DFT results

| Crystal | Case | Method | Remark | Nuclear quadrupole coupling constant of ¹⁷O [MHz] | N↑ − N↓ in the atom's Voronoi cell [electrons] |
|---|---|---|---|---|---|
| theta-aluminium oxide | pair made of an aluminum vacancy defect and substitutional hafnium on the aluminum site, charge 0, spin 1, on the Al site with 4 O at a mean 1.77 Å and the Al site with 4 O at a mean 1.77 Å, about Cs symmetry, nucleus: O with 3 Al at 1.76 to 1.88 Å, 2.67 Å from the atom with the most spin, mean of 2 alike | r2SCAN on HSE06 geometries | the ground state is unsure | 2.46 | 0.032 |
| m-hafnium dioxide | pair made of the copper interstitial and substitutional calcium on the hafnium site, charge +2, spin 1/2, about C1 symmetry, nucleus: O with 2 Hf at 2.07 to 2.10 Å, 1 O at 2.30 Å and 1 Ca at 2.37 Å, with the most spin | r2SCAN on HSE06 geometries | - | -8.35 | 0.498 |